Calculated properties

TASK predicts that N_O+F near the a-SiO₂/a-InGaZnO₄ interface (model 2) (1.5 Å into the a-InGaZnO₄ from interface 1) (remark: one site in one model; the glass itself may hold the carrier; the same calculation in HSE06 missed its lab check) has a trap energy E_T − E_V for the -1/-2 transition, with respect to the a-InGaZnO₄ valence band of 2.36 eV.